Computed values

- Si2Ti [Fddd, no. 70], unsupported 0.62-nm-thick nanosheet with (010) faces, made, a < b < c, 9 atomic layers thick, both surfaces Si-terminated and cut 0.72 Å above the next Ti layer, ordered N adlayer of 4.9 atoms/nm² on the top surface, transport along [100] at 300 K: DFT (r2SCAN) (remark: not checked against measurements; partly reconstructed from the ideal cut) ballistic conductance per width 2.33 G₀/nm, ballistic conductance per cross-sectional area 0.292 ×10¹⁵ S/m², ratio to the bulk's ballistic conductance per area 0.436, ratio to the bulk's conductivity (at the same constant relaxation time) 0.211, ratio to the clean film's ballistic conductance (along the same crystal direction) 0.579